Computed values

When a Xe atom (in FXe; bonded to F, and to O of the surface) of reacted XeF2 (split into FXe (on O) and F (on Zn)) on fluorinated ZnO(10-10) (wurtzite) with F at 11.9 per nm² (surface concentration Γ = 0.75 nm⁻²) is calculated with r²SCAN on r²SCAN+rVV10 geometries (remark: the surface is metastable, as it has a lower form; other products may be lower; less sure, as electrons probably drifted into a level that the hole pulls down), the Bader charge on core-ionised Xe, counting the hole's positive charge is 1.43 e and the number of electrons gained by the adsorbate on core-hole formation from Bader analysis, which overestimates the charge transfer is 0.53.

When one Xe atom in vitreous GeS2 (solute at rest in its lowest-energy site in one amorphous cell, centred 3.34 Å from the nearest atom of the solute-free host, minimum solute–host separation r(Xe–S) = 3.51 Å) is calculated with r²SCAN+rVV10 (remark: a learned potential made the glass), the Bader charge on Xe is 0.03 e, the maximum atomic displacement of the glass is 0.24 Å and the glass-network distortion energy ΔE_dist is 0.07 eV.

When one Xe atom in vitreous GeSe2 (transition state with closest guest–host pair Xe···Se at 3.29 Å, in one cell's bottleneck centred 2.04 Å from the nearest atom of the glass without the guest) is calculated with r²SCAN+rVV10 (remark: a learned potential made the glass; the top is approximate, as no saddle converged), the Bader charge on Xe is 0.02 e, the maximum atomic displacement of the glass is 1.36 Å and the glass-network distortion energy ΔE_dist is 0.94 eV.